Crystal	Symmetry	Functional	Remark	Result
Zn3SeTe2	I-4m2	DFT-PBEsol	doubtful	mean clamped-ion dielectric constant 8.678; orientationally averaged refractive index in the long-wavelength limit 2.946
Gd2Pd2Cd	P4/mbm	PBE+U	-	maximum site-projected spin moment 6.980 μ_B